Calculated properties

[HISS] Ge3≡Ge• dangling bond near the SiO2/Ge(001) interface, 0.7 Å into the Ge from interface 1, total charge 0, reaction: Ge• + H2O → Ge-OH + H (remark: one path at one site in one model; a route with other bond changes is lower; the released atom ends up bonded, not free; an end point may not be fully relaxed; more than one step, with one saddle converged; not checked against measurements): energy of the transition state relative to the neutral dangling bond alone and H2O in the gas = 2.14 eV